First-principles data

With RPBE//rev-vdW-DF2, we obtain for RuCl2(CO)3 on Ru(0001) with 9.8 preadsorbed H atoms per nm² (1.02 nm² surface supercell) (remark: the same calculation in rev-vdW-DF2 missed its lab check on clean surfaces) an adsorption energy (negative if bound) of -1.48 eV.
With r2SCAN meta-GGA, we obtain for Ge on Si's site in Si2CN4 (Aea2) a Bader charge of the Ge atom (defect charge 0) of 2.26 e.
With scalar-relativistic LDA, we obtain for the Fe + Ir system (two neutral atoms in free space) (head-on impact, CM-frame energies, lowest electronic state obtained) (remark: not checked against measurements) a distance of closest approach (at 300 eV) of 0.851 Å, a distance of closest approach (at 1000 eV) of 0.644 Å and a distance of closest approach (at 3000 eV) of 0.4685 Å.
Calculations on the gas-phase reaction SnH3Ph → SnH2 + C6H6 with PBE0-D3(BJ) (remark: not checked against measurements) yield a reaction enthalpy at 298 K of 59.7 kJ/mol and a reaction entropy at 298 K and 1 bar of 118 J/(mol K).
Calculations on a C atom (in C4H9AlO; bonded to H, O and 2 C) of the adsorbed product of the step O-AlMe(OiPr)* + H → O-Al(OiPr)(CH2)* + H2 (earlier: AlMe2(OiPr) monomer binds at O-H and loses Me as CH4) on (101) surface of α-cristobalite SiO2 with a single-silanol density of 4.9 nm⁻² (at a coverage of 0.61/nm²) with r2SCAN ΔSCF on r2SCAN+rVV10 geometries (remark: not checked against measurements; the product may have lower forms) yield a core-level C 1s binding-energy shift (relative to C bonded to H, O and 2 C in gaseous AlMe2(OiPr)) of -0.14 eV, an initial-state part of the C 1s shift (relative to C bonded to H, O and 2 C in gaseous AlMe2(OiPr)) of 0.44 eV and a final-state (screening) part of the C 1s shift (relative to C bonded to H, O and 2 C in gaseous AlMe2(OiPr)) of -0.58 eV.
With ωB97M-V/SMD//B3LYP-D4 with 12 explicit outer waters plus a DLPNO-CCSD(T) correction found without them, we obtain for the aqueous equilibrium [Sn(NH3)4]²⁺ + NH3 ⇌ [Sn(NH3)5]²⁺ (remark: the same calculation in ωB97M-V/SMD missed its lab check; the method's mean absolute error on like measurements is 2.3 log units) a log10 of the binding constant at 25 °C of 0.1.
Calculations on Y-doped zinc-blende Al0.75Sc0.25N (12.5% of cations replaced) (σ = 0, single SQS configuration, Al30Sc12Y6N48) with HSE06 on r2SCAN+rVV10 geometries (remark: not checked against measurements) yield an energy relative to the wurtzite phase of 127.6 meV per formula unit.
Calculations on single-layer SnTe with the SnS-type structure (optimized after seeding polar displacements) with r2SCAN+rVV10 (remark: not checked against measurements) yield a valence band maximum relative to the vacuum above (at 0.80 of the way from Γ to X) of -4.209 eV and a conduction band minimum relative to the vacuum above (at 0.83 of the way from Γ to Y) of -3.290 eV.
With HSE06 hybrid DFT, we obtain for a Zn substitutional adjacent to an interstitial O atom in Si (silicon) (charge -1, spin 1/2, about Cs symmetry, nucleus: Zn with 4 Si at 2.34 to 2.48 Å, part of the defect, 2.48 Å from the atom with the most spin) (remark: the isotropic part lacks core polarization) an isotropic ⁶⁷Zn hyperfine coupling a of -13.5 MHz and an axial ⁶⁷Zn hyperfine coupling b (A∥ = a + 2b) of 11.5 MHz.
With GGA-PBEsol, we obtain for Co_5 cluster on the clean RuO2(110) surface (lowest-energy structure found, unreacted with the surface) (remark: the same calculation in r2SCAN+rVV10 missed its lab check; the slab's magnetism may be an artefact) a binding energy per atom against isolated adatoms (positive if bound) of 0.73 eV, an energy to detach one atom as an isolated adatom of 1.02 eV, an energy per atom relative to the bulk metal of 1.06 eV and a binding energy per atom against free atoms (positive if bound) of 4.76 eV.
With ωB97M-V//ωB97X-D3(BJ), we obtain for the gas-phase abstraction Ir(EtCp)(cod) + CH3 → Ir(cyclo[C(CH2CH2)CHCHCHCH])(cod) + CH4 (cod: 1,5-cyclooctadiene) (remark: this method missed its lab check on transition metals' reaction enthalpies) a reaction enthalpy at 298 K of -15.3 kJ/mol, a Gibbs energy of reaction at 100 °C and 1 bar of -14.9 kJ/mol, a Gibbs energy of reaction at 200 °C and 1 bar of -14.9 kJ/mol, a Gibbs energy of reaction at 300 °C and 1 bar of -14.8 kJ/mol and a Gibbs energy of reaction at 400 °C and 1 bar of -14.7 kJ/mol.
Calculations on the F + V system (two neutral atoms in free space) (lowest-energy state found, ratio of the interatomic potential to the unscreened nuclear repulsion) with scalar-relativistic r2SCAN (remark: not checked against measurements; r2SCAN's free V atom has a configuration that isn't the lowest in CCSD(T)) yield a screening function (0.7 Å apart) of 0.0315, a screening function (0.8 Å apart) of 0.0209, a screening function (0.9 Å apart) of 0.0140, a screening function (1 Å apart) of 0.00907, a screening function (1.1 Å apart) of 0.00532 and a screening function (1.2 Å apart) of 0.00251.
Calculations on Si dangling bond back-bonded to two Si and one O near the HfO2/Si(001) interface (0.6 Å into the Si from interface 2, the lower (001) face of Si against HfO2, total charge 0, reaction: Si-H + H′2 → Si-H′ + HH′) with r2SCAN + harmonic transition-state theory (remark: one path at one site in one model; the reactants have a lower arrangement; only H's modes are counted; no tunnelling; the same calculation in HSE06 missed its lab check) yield a kinetic isotope effect on the forward rate, hydrogen over deuterium (at 125 °C) of 2.6 and a kinetic isotope effect on the forward rate, hydrogen over deuterium (at 400 °C) of 2.2.
Calculations on an O atom (bonded to 2 Ga and 1 Zn; 3.72 Å from the defect) at an O vacancy holding two H (charge +2; as one H on metal and a hydroxyl; the missing O was bonded to 2 In, 1 Ga and 1 Zn; nearest metals Ga at 1.9 Å, Zn at 2.1 Å, In at 2.3 Å, In at 2.5 Å and Zn at 3.3 Å) in amorphous InGaZnO4 generated with a cooling rate of 3 K/ps with r2SCAN meta-GGA (remark: such values missed their lab check; a learned potential made the glass; the sign means little, as η is near 1) yield a quadrupole coupling C_Q of ¹⁷O of 3.20 MHz and a field-gradient asymmetry η of 0.93.
With TASK, we obtain for Al2O3/Si(001) interface with a nearby oxygen vacancy (defect 5.4 Å deep in amorphous Al2O3 from its interface (no. 1) with the top surface of (001)-oriented Si, at a site bound to 4 Al) (remark: one site in one model; not converged with the cell's size; a lower structure may be missing; the same calculation in HSE06 missed its lab check) an effective correlation energy U (charge +1) of -0.57 eV.
Calculations on the O self-interstitial in MgO (magnesia) (charge +1, spin 1/2, about C2h symmetry, nucleus: O with 6 Mg at 2.10 to 2.13 Å, 2.58 Å from the atom with the most spin, mean of 4 alike) with DD-PBE0 on HSE06 geometries yield an isotropic ¹⁷O hyperfine coupling a of -5.22 MHz, an axial ¹⁷O hyperfine coupling b (A∥ = a + 2b) of -5.12 MHz, a quadrupole coupling eQVzz/h of ¹⁷O of -0.49 MHz and a net spin on the atom (in its Voronoi cell) of 0.028 electrons.